When a Ga atom (bonded to 4 O; 3.13 Å from the defect) at interstitial H (charge +1; as a hydroxyl; nearest metals Ga at 2.3 Å, Ga at 2.4 Å, Zn at 2.5 Å, Zn at 2.9 Å and Ga at 3.1 Å) in non-crystalline In–Ga–Zn oxide with [In]:[Ga]:[Zn] = 1:3:2 is calculated with HSE06 on r²SCAN geometries (remark: such values missed their lab check; a learned potential made the glass; includes a lasting rearrangement of the glass), the quadrupole coupling C_Q of ⁷¹Ga is -19.5 MHz.